Simulation summary

In3Ga5Se5S3 [P3m1, No. 156], (0001) plane strained biaxially by -0.75% by HSE06+D3(BJ) -> volume 23.9 Å³ per atom
Pb3HgSe3Te [R3m, No. 160] by HSEsol -> calculated smallest direct gap 0.889 eV, hole mass (harmonic mean over directions) 0.537 m_e
MgIr2In [P4/mmm, No. 123] by r2SCAN meta-GGA -> resistivity times mean free path, ρλ (in the basal plane) 11.91 10⁻¹⁶ Ω m², resistivity times mean free path, ρλ (along c) 11.26 10⁻¹⁶ Ω m²
InGa4Sb2As3 [R3m, No. 160] by r2SCAN meta-GGA -> lowest optical phonon at the zone centre (negative if imaginary) 30.88 cm⁻¹, mean lattice thermal conductivity at 300 K 11.60 W/(m K), lattice thermal conductivity across the c axis at 300 K 13.94 W/(m K), mean lattice thermal conductivity at 300 K with a single isotope of each element 11.76 W/(m K)
W2RuAl [Cmmm] by DFT (PBEsol) -> volume 14.8 Å³ per atom
NbRh5 [Cmmm, No. 65], (001) plane strained biaxially by -1.2% by DFT (PBEsol) (remark: without LO-TO splitting) -> top optical phonon 262 cm⁻¹
CaLa2ZrO6 [R3, No. 146] by r2SCAN meta-GGA (remark: doubtful) -> hole mass (harmonic mean over directions) 2.410 m_e
HfInTe2 [R-3m] by OFR2 (remark: doubtful: it includes the strain energy of another functional's geometry) -> energy of formation -0.55 eV per atom
HfZr4Ag [P4/mmm, No. 123] by DFT (PBEsol) -> bulk modulus 105 GPa
cadmium dibromide [Fm-3m, No. 225] by M06-SX -> calculated smallest direct gap 2.598 eV [lab value: CdBr2 (R-3m): band gap 4.5 eV]
ZrRh2Li [P4/mmm] by r2SCAN meta-GGA (remark: without LO-TO splitting) -> top optical phonon 445 cm⁻¹
Fr4Au4Se3S [Imm2] by r2SCAN+rVV10 -> hole mass (harmonic mean over directions) 0.836 m_e, energy of mixing from FrAuSe and FrAuS in the Cmcm structure 0.934 meV/atom